First-principles data

Ga(NH3)F3 (space group Aem2)
functional: r2SCAN+rVV10
ρ: 3.40 g/cm3

cubic Gd₃GaO (space group Pm-3m, no. 221)
functional: DFT (r2SCAN)
interband part of Im ε(ω) at a photon energy of 3 eV: 10
interband part of Im ε(ω) at a photon energy of 5 eV: 6.5

NaLiIrF6 (space group P-31c)
functional: DFT (r2SCAN)
hole eff. mass (ab plane): 23 m_0

cubic TlBa₂SbO₆ (space group Fm-3m, no. 225)
functional: DFT (r2SCAN)
elastic tensor component C11: 217 GPa
elastic tensor component C12: 92.5 GPa
elastic tensor component C44: 68.7 GPa

tetragonal Nb₂Mo₃ (space group I4/mmm, no. 139)
functional: DFT (r2SCAN)
interband part of Im ε(ω) at a photon energy of 3 eV: 20
interband part of Im ε(ω) at a photon energy of 5 eV: 20

monoclinic Sr₂Pt₆SiSb (space group C2/m, no. 12)
functional: DFT (r2SCAN)
elastic tensor component C44: 51.1 GPa
elastic tensor component C55: 31.2 GPa
elastic tensor component C66: 41.5 GPa
elastic tensor component C15: -4.9 GPa
elastic tensor component C25: -22.2 GPa
elastic tensor component C35: -10.2 GPa

Co3SnO8 (space group P63mc)
functional: r2SCAN+U shifted to the HSE06 gap
calculated offset of the absorption onset above the band gap: 0.04 eV
photon energy hν at the 10 per micron onset of direct absorption: 2.92 eV
absorption coefficient at 589 nm from direct transitions: 0.00 per μm
theoretical maximum power conversion efficiency of a 0.5 μm thick solar cell from direct absorption: 10.8 %

hexagonal NaMg₂RuH₇ (space group P6₃/mmc, no. 194)
functional: DFT (r2SCAN)
hull distance: 4 meV per atom
E_coh per atom: 2.86 eV/atom
ρ: 2.75 g/cm3

tetragonal Sr₂Ir₃PtAs₄ (space group P-4m2, no. 115)
functional: DFT (r2SCAN)
density of states at the Fermi level: 0.44 per eV per atom

La3Pt7Ga4 (space group C2/m)
functional: DFT (r2SCAN)
shortest Pt–Ga bond length: 2.51 angstrom
shortest La–Pt bond length: 3.01 angstrom

Hf3RhGe3 (space group C2/m)
functional: DFT (r2SCAN)
Vzz at the Rh nucleus: 6.02 ×10²¹ V/m²
(Vxx − Vyy)/Vzz at the Rh site: 0.12

monoclinic YAu₂Te₃ (space group C2/m, no. 12)
functional: r2SCAN+rVV10
4d-projected local density of states at the Fermi level per eV per yttrium atom: 0.23
5d-projected local density of states at the Fermi level per eV per gold atom: 0.20
5s-projected local density of states at the Fermi level per eV per tellurium atom: 0.008
5p-projected local density of states at the Fermi level per eV per tellurium atom: 0.55

tetragonal Y₄Rh₃Bi₈ (space group P-4m2, no. 115)
functional: r2SCAN+rVV10
mean Y Bader volume: 16.8 Å3
mean Rh Bader volume: 21.3 Å3
mean Bi Bader volume: 32.0 Å3

monoclinic Tl₂PbGeCl₆ (space group C2/m, no. 12)
functional: hybrid DFT (HSE06)
calculated bandgap energy: 2.61 eV

Nb2NiPt9 (space group P4/mmm)
functional: DFT (r2SCAN)
magnitude of ms(Ni) with SOC: 1.07 μ_B

cubic Fr₂TlInCl₆ (space group Fm-3m, no. 225)
functional: r2SCAN+rVV10
hull distance: 1 meV per atom
ρ: 4.86 g/cm3
formation energy with SOC: -1.791 eV/atom